Task: estimate the DFT (r2SCAN) result for a Ga atom (bonded to 4 O; 2.25 Å from the defect) at interstitial H (charge -1; as a hydroxyl; nearest metals Ga at 2.2 Å, In at 2.5 Å, Zn at 2.6 Å, Ga at 2.7 Å and Ga at 2.8 Å) in a-InGaZnO4 (cooling rate 3 K/ps) (remark: not checked against measurements; a learned potential made the glass; it may ionize in a larger cell; metals trap two of the electrons, and in HSE06 such forms are almost never as stable as charge +1; includes a lasting rearrangement of the glass; without the cell's charged background, about 0.2 eV higher per unit of positive charge; with the core hole its sign may differ).
Answer: initial-state gallium 1s core-electron binding energy minus its mean value in the film without defects 0.23 eV and change in the atom's initial-state Ga 1s binding energy on introducing the defect 0.19 eV

Task: estimate the ωB97M-V//ωB97X-D3(BJ) result for the gas-phase dissociative electron attachment e⁻ + EtCOOH → CH3CH2CO⁻ + OH (parent molecule: propionic acid) (remark: not checked against measurements).
Answer: thermodynamic threshold (T = 0 K) 4.27 eV

Task: estimate the r2SCAN-D4/SMD//B3LYP-D4 result for the aqueous cleavage of the Si-N bond of Si(NHSiH3)(OH)2-NHSiH3 (a cluster model of silicon nitride) by F⁻ (3 further explicit waters, etchant at 1 mol/L, associative path) (remark: this method missed its lab check; the change with temperature is unreliable; ωB97M-V's Si-N barriers are far below those from measured etch rates).
Answer: log10 of the reaction rate per bond in 1/s from the Eyring equation at 80 °C with 1 M etchant 3.5

Q: What does transition-state theory on rev-vdW-DF2//r2SCAN+rVV10 (no better than guessing on published processes) give for the initial uptake of triethylaluminium with no inhibitor on bare Cu(111) versus methylated amorphous SiO2 (a model of SiOCH), with 2.8 Si-CH3 and 1.4 OH per nm² (P_prec = 10 Pa) (remark: this method missed its lab check on sticking probabilities; first steps on ideal surfaces, not a film's selectivity; one patch of a glass that a learned potential made; the limits are for a further step that takes 1 s or no time; the slab may have a lower form; this approach missed its lab check on selectivity; uptake on Cu(111) may be too high)?
A: The lower limit of log_10[R_uptake(Cu(111))/R_uptake(SiOCH)] at 150 °C is -2.9, the lower limit of log_10[R_uptake(Cu(111))/R_uptake(SiOCH)] at 250 °C is -3.2, the lower limit of log_10[R_uptake(Cu(111))/R_uptake(SiOCH)] at 350 °C is -2.9, the upper limit of the common logarithm of the uptake rate on Cu(111) divided by that on SiOCH, 150 °C is 0.0, the upper limit of the common logarithm of the uptake rate on Cu(111) divided by that on SiOCH, 250 °C is 0.2 and the upper limit of the common logarithm of the uptake rate on Cu(111) divided by that on SiOCH, 350 °C is 0.7.